[r²SCAN] trigonal PtHf6Ge2 (No. 157), Au-on-Pt substitution, 1-in-6 replacement: ΔE_sub = 1.41 eV
[r²SCAN+D3(BJ)] triclinic Ga8Te2Se5S (No. 1), As-on-Te substitution (site 2 of 2), 1-in-4 replacement (remark: doubtful): ΔE_sub = 0.75 eV
[PET-OMat-S (machine-learned potential)] Bi2Te3-type In2Te3 (R-3m), Ge substituting for In, 1 in 14 (remark: doubtful: it includes the strain energy of another functional's geometry): ΔE_sub = 0.49 eV
[r²SCAN+rVV10] IrInO4 (P21/c), Cl substituting for O (next to 2 In and 1 Ir), 1 in 16: ΔE_sub = 1.88 eV